Calculated properties

Formula; System; Functional; min. W-C distance (centre to ligand) [Å]; Longest W–C distance from the central atom to a ligand [Å]; Minimum C-W-C angle [°]; Maximum C-W-C angle [°]; Smallest C-W-C2H4 angle [degrees]; Largest C-W-C2H4 angle [degrees]
gaseous W(C2H4)(CO)4⁺; doublet, cation of: tetracarbonyl(ethylene)tungsten; ωB97X-D3(BJ); 2.026; 2.298; 87; 173; 93; 140